Compound	System	Method	Remark	Solution energy (taking up monoclinic ZrO2 and giving off rutile TiO2) [eV per Zr]	Change on doping in the vacuum-level step (face near the dopants minus far face) [eV]
a free-standing (101) film of 6 cation layers cut from anatase (I41/amd) TiO2	2×1 cell, bare, doped with 1 Zr for Ti per 39 Å² cell, dopants in the outermost cation layer	PBEsol on r²SCAN+rVV10 geometries	not checked against measurements	0.481	0.14